DFT results

[r2SCAN] LiAlO2 in I41/amd: B_0 = 171 GPa
[PBE] TeO3 in Fd-3m: net magnetic moment μ = 0.00 μ_B/atom
[r2SCAN] HfAuAl in R3m: average volume per atom = 19.4 Å3/atom
[r2SCAN] Rb2Sr2Ir2O9 in P-3m1, #164: ρ = 6.69 g/cm3, E_compound − E_competing phases = 7 meV/atom, cohesive energy = 4.67 eV atom⁻¹
[r2SCAN] CsSnBSe3 in P-1, #2: ΔE_f = -0.64 eV atom⁻¹
[PBE] Li2BeS2 in P-4m2, #115: shear modulus G = 45 GPa, Young's modulus (Y) = 108 GPa
[r2SCAN] Mn3CAs in I4/mcm, #140: ΔE_f = -0.18 eV atom⁻¹
[r2SCAN+rVV10] LiLa3NI3 in P-31m, #162: ΔE_f = -1.39 eV atom⁻¹